{"compound": "gold (Au)", "method": "PBE", "compression modulus [GPa]": 138, "measured": "bulk modulus = 173.2 GPa (fcc, 293 K)"}
{"compound": "wurtzite Si₀.₅Ge₀.₅", "space_group": "P6₃mc, #186", "method": "HSE06@PBE", "theoretical lowest direct bandgap [eV]": 0.970}
{"compound": "BCT-zinc monoxide", "method": "PBE+D3(BJ)", "modulus of rigidity (Hill average) [GPa]": 31.02, "aggregate Young's modulus Y (VRH) [GPa]": 86.04, "energy relative to wurtzite [meV atom⁻¹]": 33.23, "measured": "ZnO (P63mc): Young's modulus = 123.5 GPa (bulk reference value, conventional grain size); ZnO (wurtzite, P63mc): shear modulus = 44 GPa (ceramic)"}
{"compound": "tetragonal calcium dichloride", "system": "at 1.5 GPa", "method": "WC", "average electron effective mass [m0]": 0.87}
{"compound": "Cd₃S₂Se", "space_group": "P3m1, #156", "system": "-3% biaxial strain in the (0001) plane, other dimensions held", "method": "Stillinger-Weber (force field)", "minimum optical phonon frequency ω_min at the Γ point (imaginary modes negative) [cm^-1]": 71.52}
{"compound": "Pd4GeSi3", "space_group": "Pm", "system": "+2.4% biaxial strain in the (001) plane", "method": "PBEsol", "longest center-to-vertex distance in the Ge coordination polyhedron [Å]": 2.905, "strain along the (001) plane normal [%]": -2.351}
{"compound": "Zn2PI", "system": "sheet", "method": "PW91+SOC", "remark": "doubtful", "E_vac − E_CBM [eV]": 3.27}
{"compound": "Al3BP4", "space_group": "P-43m", "method": "GW (G0W0 from PBE)", "theoretical bandgap energy [eV]": 1.72}
{"compound": "Ba₂ZrSnO₆", "space_group": "P4/mmm, #123", "method": "MACE-MPA-0+D3(BJ) (machine-learned potential)", "minimum optical phonon frequency ω_min at the Γ point (imaginary modes negative) [cm^-1]": 83.41}
{"compound": "CsPbI₂Br", "space_group": "P4/mmm, #123", "system": "at 4 GPa", "method": "MS2", "theoretical lowest direct bandgap [eV]": 0.614}
{"compound": "Pt₃PdGeSi₃", "space_group": "Pm, #6", "system": "-1.5% biaxial strain in the (100) plane, other dimensions held", "method": "PBE", "density of states N(E) averaged over approximately EF ± 0.2 eV [states/eV per atom]": 0.243, "elastic strain energy [meV atom⁻¹]": 8.458, "mean in-plane stress (negative in compression) [GPa]": -5.825}
{"compound": "TlAlH₄", "space_group": "I4/mcm, #140", "system": "+3% biaxial strain in the (001) plane", "method": "PBE", "remark": "doubtful: the gap is so narrow that the bands may be inverted", "mh* (harmonic average over directions) [m0]": 0.397}
{"compound": "Pt₅Te₄", "space_group": "P2₁/c, #14", "method": "PBEsol", "atomic volume [Å³/atom]": 21.3}
{"compound": "MnGa₂PbO₆", "space_group": "P6̄m2, #187", "method": "PBEsol", "atomic volume [Å³/atom]": 12.1}
{"compound": "Zn2SnGeO6", "space_group": "R3", "method": "PBEsol", "minimum optical phonon frequency ω_min at the Γ point (imaginary modes negative) [cm^-1]": 118.8}
{"compound": "Cs₂LiInI₆", "space_group": "P4/mmm, #123", "method": "MACE-MPA-0 (machine-learned potential)", "remark": "doubtful: it relaxed to a cell whose proportions differ from the given one's by over 8%", "compression modulus [GPa]": 11}
{"compound": "ordered Ge₀.₅SiSn₀.₅C", "space_group": "Imm2, #44", "system": "+1.5% biaxial strain in the (010) plane", "method": "PBEsol", "density of states N(E) averaged over approximately EF ± 0.2 eV [states/eV per atom]": 0.256, "mean in-plane stress (negative in compression) [GPa]": 3.776}
{"compound": "CoNiAl₂", "space_group": "P2₁, #4", "method": "PET-OMat-S (machine-learned potential)", "atomic volume [Å³/atom]": 12.2}
{"compound": "ordered Al₀.₅Ga₀.₅P", "space_group": "P4̄m2, #115", "method": "PBE", "E_form [eV atom⁻¹]": -0.52}
{"compound": "nickeline (nickel monoarsenide)", "space_group": "P6₃/mmc, #194", "system": "at 2.5 GPa", "method": "PET-OMat-S (machine-learned potential)", "remark": "without LO-TO splitting", "maximum zone-center phonon frequency (no LO-TO splitting) [cm^-1]": 283}
{"compound": "ordered CdSe₀.₇₅Te₀.₂₅", "space_group": "P3m1, #156", "system": "-3% uniaxial strain along [0001]", "method": "PBEsol", "elastic strain energy [meV atom⁻¹]": 4.529, "tension-positive uniaxial stress [GPa]": -1.587}
{"compound": "CrSO₄", "space_group": "Pnma, #62", "method": "PBE+U", "total magnetic moment per atom [μ_B/atom]": 0.00}
{"compound": "KPb₂PCl₂", "space_group": "P6̄m2, #187", "method": "PBEsol", "remark": "without LO-TO splitting", "maximum zone-center phonon frequency (no LO-TO splitting) [cm^-1]": 235}
{"compound": "K2SnO3", "space_group": "Pnma", "system": "+4.5% biaxial strain in the (100) plane", "method": "MACE-MPA-0 (machine-learned potential)", "elastic strain energy [meV atom⁻¹]": 18.73, "mean in-plane stress (negative in compression) [GPa]": 3.222}
{"compound": "AuAsO₂", "space_group": "R3̄m, #166", "method": "PW91", "theoretical bandgap energy [eV]": 0.37}
{"compound": "NaBiSe₂", "space_group": "Fd3̄m, #227", "method": "rev-vdW-DF2", "average electron effective mass [m0]": 0.24}
{"compound": "AlSb", "space_group": "P63/mmc", "method": "LDA", "E_form [eV atom⁻¹]": -0.01, "measured": "AlSb (zincblende, F-43m): formation enthalpy = -50.2 kJ/mol, or -0.26 eV/atom (300 K)"}
{"compound": "ZrSnSe₄", "space_group": "P3̄m1, #164", "method": "HSE06@PBE", "theoretical lowest direct bandgap [eV]": 1.791}
{"compound": "HgZnSiSe4", "space_group": "I-4", "method": "PBE", "average electron effective mass [m0]": 0.15}
{"compound": "hexagonal tungsten silicide", "system": "+2.25% biaxial strain in the (10-10) plane, other dimensions held", "method": "B3LYP", "theoretical bandgap energy [eV]": 0.86, "measured": "WSi2 (hexagonal, P6222): band gap = 0.4 eV (film, resistivity vs temperature)"}
{"compound": "ZnPbO₂", "space_group": "P4mm, #99", "system": "+2% uniaxial strain along [100]", "method": "HSE06@PBE", "theoretical bandgap energy [eV]": 2.71}
{"compound": "Mg3ZnO4", "space_group": "P-6m2", "method": "MACE-MPA-0 (machine-learned potential)", "atomic volume [Å³/atom]": 11.4}